Calculations on the reaction Hf-O + H2O → Hf-OH + H-O of one molecule with one Hf-O bond in amorphous HfAl2O5 (lowest found in a search over such bonds) with r²SCAN+rVV10 (remark: this method missed its lab check on reaction energies; a learned potential made the glass; the search is unsure in glasses with a metal; the attacked bond doesn't fully break) yield an energy change on reaction, starting from the free gas and the gas-free glass (negative when favoured) of -1.50 eV.
With transition-state theory on rev-vdW-DF2//r²SCAN+rVV10, we obtain for the reaction O-H* + B(OEt)3 → O-B(OEt)2* + EtOH (first ligand exchange) on OH-terminated α-cristobalite SiO2(101), 4.9 single SiOH/nm² (1.63 nm² simulation cell) (remark: r2SCAN+rVV10 missed its lab check on barriers; a higher saddle may lie on the way) a log10 of the rate coefficient in s⁻¹ for crossing the barrier out of the adsorbed state at 100 °C of 0.7, a log10 of the rate coefficient in s⁻¹ for crossing the barrier out of the adsorbed state at 200 °C of 2.9, a log10 of the rate coefficient in s⁻¹ for crossing the barrier out of the adsorbed state at 300 °C of 4.4 and a log10 of the rate coefficient in s⁻¹ for crossing the barrier out of the adsorbed state at 400 °C of 5.4.